## zinc-blende BN, Bᵢ center, total magnetic moment 0 μB for q = +3 and 1 μB for q = +2
HISS results
remark: one charge is never the lowest (negative U); from an extrapolated curve; such values missed their lab check
structural relaxation energy of the q = +2 state from the atomic positions of the q = +3 state: 2.96 eV

## shorted FeCAP made of (001)-oriented Pca21 Hf₀.₅Zr₀.₅O₂ and (111)-oriented, titanium-terminated TiN electrodes, 8 cation planes thick, ordered alloy, rock-salt TiN strained to fit the film, abrupt single-domain model, polarization counted from cubic fluorite, with Nb in place of the metal of the electrode's first plane at its top interface, at the top electrode
LDA on r2SCAN+rVV10 geometries results
remark: the same calculation in r2SCAN+rVV10 missed its lab check; includes any change in the interface's bonding
electron barrier change ΔΦn upon polarization switching (away from the electrode minus toward it): -0.74 eV

## ordered Hf₀.₅Zr₀.₅O₂ (Pc), Al_Zr–W_Hf pair, ordered phase of the alloy, minimum-energy defect configuration at each q
DD-r2SCAN results
remark: the supercell may bias an open shell's anisotropy; not checked against measurements
algebraically smallest eigenvalue of Pij, the elastic dipole tensor, in the 0 charge state (positive if the crystal expands): -19.1 eV
intermediate principal elastic dipole component, charge 0 (sign convention: positive = expansive): -11.3 eV
P1 in the 0 charge state (elastic dipole principal values ordered P1 ≥ P2 ≥ P3, positive for dilatation of the crystal): -6.5 eV

## bare WC(0001), ending in W, ordered monolayer of the amine C18H39N (R-NH2 → RNH2*, R = octadecyl), packing density 4.55 molecules/nm², 1 per supercell
optB88-vdW on rev-vdW-DF2 geometries results
remark: this kind of calculation missed its lab check; such changes were mostly too negative; noisy by about 0.05 eV
ΔΦ: -2.82 eV